Ba2LiB5O10 [No. 11] by G₀W₀@r2SCAN, before the exciton => calculated band gap by G0W0, before the exciton 7.91 eV
Sr7NbSi2N9 [P21/m] by G₀W₀@r2SCAN, before the exciton => calculated band gap by G0W0, before the exciton 3.06 eV
Cs2KYBr6 (cesium potassium yttrium bromide) [No. 225] by G₀W₀@r2SCAN, before the exciton => calculated band gap by G0W0, before the exciton 7.16 eV
Rb2SbBrCl4 [Cm] by G₀W₀@r2SCAN, before the exciton => calculated band gap by G0W0, before the exciton 5.29 eV